DFT results

Task: estimate the r²SCAN+rVV10 result for AsHgO₃ (space group P3̄1m, No. 162).
Answer: theoretical density 6.91 g/cm3 and cohesive energy (E_coh) 3.56 eV per atom

Task: estimate the r²SCAN, from the optical spectrum result for InY₂ (space group P6₃/mmc, No. 194).
Answer: conduction-electron plasma energy 2.66 eV

Q: What does r2SCAN give for LaIrC (space group P42/mmc)?
A: The ΔEf is -0.56 eV per atom.

Task: estimate the r²SCAN with independent particles and HSE06's gap, at long wavelengths result for Na12Ti2SiS12 (space group P-421c) (gap: HSE06, wavelength: 589, thickness: 500).
Answer: n(0) (IPA) 2.04 and long-wavelength birefringence in the independent-particle approximation 0.042